r²SCAN run on Ti2MnRu in Fm-3m (remark: doubtful) finished: net spin moment = 0.2 μB per atom
GGA-PBEsol run on BaCuAgO₂ in C2/c finished: static dielectric constant κ = 17
GGA-PBEsol run on CsMg4P3 in P4/mmm finished: elastic tensor component C13 = 10.95 GPa, elastic tensor component C33 = 45.41 GPa, elastic tensor component C44 = 11.97 GPa, VRH Poisson's ratio = 0.220, polycrystalline longitudinal elastic wave velocity v_l = 4.700 km/s, shear sound speed (polycrystalline) = 2.817 km/s
GGA-PBEsol run on Sr4N2Se in Cmcm finished: electron effective mass = 0.23 m_e
r²SCAN run on TlBiS₂ in R3m (remark: without LO-TO splitting) finished: highest phonon wavenumber at q = 0 (without LO–TO splitting) = 248 cm⁻¹
r²SCAN run on Rb2TeS2 in Cmc21 finished: static dielectric constant κ = 8
evGW0@r²SCAN run on Cd₂HgMgTe₄ in Pmm2 finished: calculated direct band gap = 1.626 eV
GGA-PBEsol run on K₃Sc₃Se₂STe₃ in Cm, under uniaxial strain of -0.8% in the [100] direction (remark: doubtful) finished: average high-frequency dielectric constant = 8.046, long-wavelength index of refraction (isotropic average) = 2.837
DD-RSH-CAM run on AsPO₂F₂ in P1 finished: calculated band-gap energy = 6.3 eV
r²SCAN run on TaRhIr₂ in P4/mmm finished: bulk elastic modulus = 330 GPa
GGA-PBEsol run on SnSi₃ in Cmcm finished: V/N = 23 Å³ per atom
r²SCAN run on Mg2Pd3Sn in P-3m1 finished: phonon-limited in-plane resistivity ρ_ab at 300 K = 8.643 micro-ohm cm, c-axis resistivity due to electron-phonon scattering at 300 K = 8.217 micro-ohm cm, λ = 0.337, mean free path of electrons at 300 K = 13.24 nm
PET-OMat-S (machine-learned potential) run on NbP₂ in C2/m, ε_biax = +0.5% in the (001) plane (remark: without LO-TO splitting) finished: highest phonon wavenumber at q = 0 (without LO–TO splitting) = 388 cm⁻¹
PET-OMAD-S (machine-learned potential) run on Ti2GaN in R-3m, at 10 GPa finished: V/N = 12 Å³ per atom
HSE run on Sn₂PbSi₅ in P4̄2m, under uniaxial strain of -2.25% in the [001] direction finished: calculated band-gap energy = 0.3 eV
GGA-PBEsol run on LaPdGeC in P4/nmm finished: ρ(300 K) = 46 micro-ohm cm